BiCuTe₂ in R3m, at 4 GPa by DFT (PBEsol) → D(E) averaged from about 0.2 eV below to about 0.2 eV above EF 0.531 states/eV per atom, ⟨vF⟩ 6.679 10⁵ m/s
SnCoBaSe₄ in I4̄ by DFT (PBE) → formation enthalpy -0.69 eV per atom
Sn₅SbAs₆ in Cm, (100) in-plane biaxial strain of +0.5% by PBE+D3(BJ) → D(E) averaged from about 0.4 eV below to about 0.4 eV above EF 0.389 states/eV per atom
ZnMgO₂ in P3m1, (0001) in-plane biaxial strain of -1.5% by DFT (PBE) → me* 0.27 m0
LaMnAu2 in P4/mmm, +1% biaxial strain in the (001) plane by DFT (PBEsol) → net magnetization 1.03 μ_B/atom
ZrHfPb₂O₆ in P4mm by r2SCAN meta-GGA → V/N 14.4 A^3/atom
Ni₃Sb in Pm3̄m by SevenNet-0 (machine-learned potential) → minimum optical phonon frequency ω_min at the Γ point (imaginary modes negative) 106.8 cm-1
ZrReS4 in P-6m2 by r2SCAN meta-GGA → calculated band gap Eg 0.00 eV
Mo₃WS₄Se₄ in Pm, (001) in-plane biaxial strain of +2% by SCAN → calculated direct band gap 0.937 eV
GaCoNa₂O₄ in C2/m, +0.8% [010] uniaxial strain by DFT (PBEsol) → minimum optical phonon frequency ω_min at the Γ point (imaginary modes negative) 177.6 cm-1
YNaAsBr in P4/mmm, (001) plane strained biaxially by -3%, remaining dimensions unchanged by DFT (PBEsol) → elastic strain energy 25.29 meV per atom, average in-plane normal stress (+ tensile, − compressive) -5.875 GPa
antifluorite Mg₂Ge in Fm3̄m by revTPSS → V/N 20.9 A^3/atom